Al2Cu (No. 140), one N atom captured by the Cu monovacancy, N adjacent to 4 Al by r2SCAN+rVV10 on rescaled r2SCAN geometries (remark: not checked against measurements) -> binding energy of interstitial N to the vacancy (positive if they attract, without zero-point energy) 0.24 eV, binding energy of interstitial N to the vacancy (positive if they attract, with zero-point energy from r2SCAN) 0.25 eV
AlTi (No. 123), one N atom captured by the Ti monovacancy, N coordinated by 2 Al and 3 Ti by r²SCAN (remark: not checked against measurements; run without spin, though r2SCAN would give the crystal moments; a site further from the vacancy may bind it more) -> binding energy of interstitial N to the vacancy (positive if they attract, without zero-point energy) 0.04 eV, binding energy of interstitial N to the vacancy (positive if they attract, with zero-point energy) 0.04 eV